With PBEsol ΔSCF on r2SCAN+rVV10 geometries, we obtain for a surface Zr atom (bonded to 6 O, and to Cl of the adsorbate; 1.7 Å below the adsorbate-free surface's top heavy atom) beside reacted HfCp2Cl2 (split into C10H10ClHf (on O) and Cl (on Zr)) on hydroxylated monoclinic ZrO$_2$(-111) surface (4.5 bridging OH/nm²) (coverage 0.75 per nm²) (remark: its lab check passed, but had no case like this; other products may be lower; less sure for a transition metal in a compound) a binding energy offset of the zirconium 3d5/2 photoemission peak from the substrate's own peak of 0.09 eV.